Simulation summary

Se (Pm-3m) was studied in r2SCAN+D4, where its bulk modulus equals 80 GPa. When Se (phase not stated) is measured, the bulk modulus is 9.1 GPa (measurement temperature between 1 and 300 K).
the zinc-blende GaN(1 1 0) surface (8.0 Å slab) was studied in BLYP, where its ionization energy equals 5.44 eV. In the lab, GaN (P63mc) shows an ionisation energy of 7.5 eV (p-type; sum of electron affinity and band gap).